A Zn atom (bonded to 5 O; 3.64 Å from the defect) at interstitial H (charge -1; as H on metal; nearest metals Zn at 1.7 Å, In at 1.8 Å, Ga at 2.5 Å, Zn at 3.3 Å and Zn at 3.3 Å) in a-InGaZnO₄ model prepared by cooling at 270 K/ps was studied in r²SCAN (remark: not checked against measurements; a learned potential made the glass; usually not the lowest form at this charge; without the cell's charged background, about 0.2 eV higher per unit of positive charge; with the core hole its sign may differ), where its initial-state Zn 1s core-level binding energy shift relative to the Zn average in the defect-free film equals -0.14 eV and its ΔE_B(Zn 1s, initial state) with respect to the same site in the defect-free cell equals -0.01 eV.